Calculated properties

clean Si(001)-(2×1) under +1.5% biaxial strain, reaction C (adatom) + Si (top layer) → C (top layer) + Si (adatom) (an adatom's exchange into the top layer), 2.44 nm² cell / RPBE//r2SCAN+rVV10 (remark: not checked against measurements; a bare dimer is flat rather than buckled in some state; on this stretched face a flat dimer may be lower) / activation barrier (from the start of the path) 0.76 eV / reverse barrier 1.22 eV / overall barrier (largest rise from any state to a later one) 0.80 eV
dried a-SiO₂ with strained, exposed Si sites and 1.4 free OH/nm², reaction aniline → NHPh* + H* (by N-H scission, opening one of the surface's Si-O bonds), 1.45 nm² cell / optB88-vdW//r2SCAN+rVV10 (remark: r2SCAN+rVV10 missed its lab check on barriers; one patch of a glass that a learned potential made; the slab has a lower form) / activation barrier (from the adsorbed state) 0.65 eV / transition-state energy (relative to the separated reactants) -1.22 eV
Si(100)-(2×1):H with one H per dimer atom, reaction Si-H* + Hf(MeCp)2Me(OMe) → Si-Me* + HfH(MeCp)2(OMe) (Hf(MeCp)2Me(OMe) = methoxo(methyl)bis(methylcyclopentadienyl)hafnium), 1.18 nm² cell / optB88-vdW//r2SCAN+rVV10 (remark: r2SCAN+rVV10 missed its lab check on barriers) / activation barrier (from the adsorbed state) 1.46 eV / transition-state energy (relative to the separated reactants) 0.55 eV
β-Si₃N₄(0001) surface with 6.0 OH groups and 6.0 NH groups per nm², etch step (*N)SiF3 + HF(g) + H2O(g) → *NH + H2O(g) + SiF4(g) (HF breaking the last Si-N back bond, with H2O as the proton's relay; once the site has reacted with 2 HF), 1.50 nm² cell / RPBE//r2SCAN+rVV10 (remark: r2SCAN+rVV10 missed its lab check on barriers; the surface is metastable, as it has a lower form) / activation barrier (from the adsorbed state) 1.49 eV / transition-state energy (relative to the separated reactants) 0.97 eV / reverse barrier (from the adsorbed products) 2.23 eV
a-Al₂O₃ with a surface OH coverage of 7.2 per nm², reaction CF3COOH → O2CCF3* + H*, 1.11 nm² cell / rev-vdW-DF2//r2SCAN+rVV10 (remark: r2SCAN+rVV10 missed its lab check on barriers; one patch of a glass that a learned potential made; other bonds change too; the slab has a lower form) / activation barrier (from the adsorbed state) 0.06 eV / transition-state energy (relative to the separated reactants) -1.17 eV
H-covered Si₀.₅Ge₀.₅(001)-2×1, coherently strained to Si (−2.0% in-plane strain), reaction Si3H8(g) + H* → SiH3* + Si2H6(g) (exchange with a surface group; the molecule's Si atom gives one of its own H atoms to the leaving group, and takes the surface's) at a surface Si atom, 2.36 nm² cell / ωB97M-V//r2SCAN+rVV10 (remark: not checked against measurements; a higher saddle may lie on the way; one random arrangement of the alloy) / activation barrier (from the adsorbed state) 2.03 eV / transition-state energy (relative to the separated reactants) 1.42 eV / reverse barrier (from the adsorbed products) 1.97 eV / overall barrier (largest rise from any state to a later one, desorption included) 2.03 eV
a-HfO₂ with a surface OH coverage of 6.7 per nm², reaction tBuCOOH → O2CtBu* + H* (by O-H scission; tBuCOOH = pivalic acid), 1.19 nm² cell / optB88-vdW//r2SCAN+rVV10 (remark: r2SCAN+rVV10 missed its lab check on barriers; a lower path may exist; an unconfirmed saddle; one patch of a glass that a learned potential made; other bonds change too) / activation barrier (from the adsorbed state) 0.19 eV / transition-state energy (relative to the separated reactants) -1.38 eV
TiN(100) (clean surface), reaction Mo(PhEt)2 → Mo(PhEt)* + PhEt* (Mo(PhEt)2 = bis(ethylbenzene)molybdenum) at a full inhibitor layer of 3-hexyne (bound by hexyne → C6H9* + ½ H2; 2.8 per nm²), less one molecule per cell,, 1.78 nm² cell / optB88-vdW//r2SCAN+rVV10 (remark: not checked against measurements; from a constrained structure, not a true saddle; the inhibitors move aside, over an unknown barrier) / activation barrier (from the adsorbed state) 1.75 eV